DFT results

Crystal, System, Method, Remark, Result
"SiO2(101) (α-cristobalite, 4.9 single silanols/nm²)", "band of the bend of OH bonded to Si (the lower in wavenumber of 2 such; one mode per cell) at the reacting site after the step O-HfCl3* + iPrOH → O-HfCl2(OiPr)* + HCl (earlier: HfCl4 binds at O-H and loses Cl as HCl), 1.6 nm² cell", PBEsol, not checked against measurements; another conformer than in r2SCAN+rVV10; the product may have lower forms, "infrared intensity (per cell, field normal to the surface) 82 km/mol"
"4H-SiC(0001), with one OH on each top Si atom", "band of the umbrella of CH3 bonded to N (mixed with the antisymmetric deformation of CH3 bonded to N; 6 modes per cell) at the reacting site after the step O-H* + Hf(NMe2)4 → O-Hf(NMe2)3* + HNMe2, 1.0 nm² cell", rev-vdW-DF2, not checked against measurements; an idealized termination; the product may have lower forms, "infrared intensity (per cell, field normal to the surface) 2.8 km/mol"
uncovered (0001) face of cobalt, "band of the umbrella of CH3 bonded to C (one mode per cell) at the reacting site after the step EtSH → SEt* + H* (EtSH dissociates at a bond to H), 0.8 nm² cell", r²SCAN+rVV10, not checked against measurements; the product may have lower forms, "infrared intensity (per cell, field normal to the surface) 0.5 km/mol"
uncovered (110) face of molybdenum, "band of the scissor of CH2 bonded to C and three Mo (one mode per cell) at the reacting site after the step Et* → CH2=CH2* + H* (earlier: Et is adsorbed alone), 1.1 nm² cell", r²SCAN+rVV10, not checked against measurements; the product may have lower forms, "infrared intensity (per cell, field normal to the surface) 1.2 km/mol"
amorphous InGaZnO4 with 6.9 OH/nm², "band of the bend of OH bonded to Ga (one mode per cell) at the reacting site before the step O-Si(SiCl3)Cl2* + H2O → O-Si(SiCl3)Cl(OH)* + HCl (earlier: Si2Cl6 binds at O-H and loses Cl as HCl; SiCl3 = trichlorosilyl), 1.2 nm² cell", PBEsol, "not checked against measurements; one small patch, and a learned potential made the glass; rough, from few k-points", "infrared intensity (per cell, summed over both in-plane directions) 97 km/mol"
bare rutile-type SnO2(110), "band of the Hf-Cl stretch of Cl bonded to Hf (one mode per cell) at the reacting site after the step HfCl4 → HfCl3* + Cl*, 1.3 nm² cell", PBEsol, "not checked against measurements; the product may have lower forms; rough, from few k-points", "infrared intensity (per cell, summed over both in-plane directions) 27 km/mol"
clean β-Si3N4(0001) slab, "band of the antisymmetric N-C stretch of CH3 bonded to N (mixed with the rock of CH3 bonded to N; one mode per cell) at the reacting site after the step SiMe3(NMe2) → SiMe3* + NMe2*, 1.5 nm² cell", r²SCAN+rVV10, not checked against measurements; the product may have lower forms, "infrared intensity (per cell, field normal to the surface) 0.1 km/mol"
"fluorinated hexagonal La2O3(0001), with 15.0 F per nm²", "band of the symmetric La-F stretch of F bonded to two La (mixed with the antisymmetric La-F stretch of F bonded to four La; antisymmetric La-F stretch of F bonded to three La; one mode per cell), 1.2 nm² cell", PBEsol, "not checked against measurements; one of several forms of this termination; less sure, as it couples to atoms that were held; rough, from few k-points", "infrared intensity (per cell, summed over both in-plane directions) 10 km/mol"
bare silicon (001) surface with a 2×1 reconstruction, "band of the As-H stretch of AsH2 bonded to Si (the lower in wavenumber of 2 such; one mode per cell) at the reacting site after the step AsH3(g) → AsH2* + H* (at the two atoms of one dimer (bare Si and bare C)), 2.4 nm² cell", rev-vdW-DF2, not checked against measurements; the product may have lower forms, "infrared intensity (per cell, field normal to the surface) 2.9 km/mol"
AlN(10-10) passivated with one OH group on every outermost Al and one H atom on every outermost N, "band of the bend of OH bonded to Al (mixed with the Al-O stretch of OH bonded to Al; one mode per cell) at the reacting site after the step O-H* + Hf(NMe2)4 → O-Hf(NMe2)3* + HNMe2, 0.9 nm² cell", PBEsol, not checked against measurements; the product may have lower forms, "infrared intensity (per cell, field normal to the surface) 16 km/mol"
uncovered (111) face of iridium, "band of the symmetric N-H stretch of NH2 bonded to two Ir (2 modes per cell) at the reacting site after the step N2H4 → NH2* + NH2* (N2H4 dissociates at its N-N bond), 1.0 nm² cell", rev-vdW-DF2, not checked against measurements; the product may have lower forms, "infrared intensity (per cell, field normal to the surface) 0.4 km/mol"
H-terminated Ge(100)-(2×1) (one H per dimer atom), "band of the symmetric C-H stretch of CH2 bonded to C and N (2 modes per cell) at the reacting site after the step Ge-H* + Hf(NEtMe)4 → Ge-Hf(NEtMe)3* + HNEtMe, 1.3 nm² cell", r²SCAN+rVV10, not checked against measurements; the product may have lower forms, "infrared intensity (per cell, field normal to the surface) 8.6 km/mol"